Calculated properties

SnTa2S6 [P-1, no. 2] by AM05 -> density of states within about 0.4 eV of the Fermi energy 0.238 states/eV per atom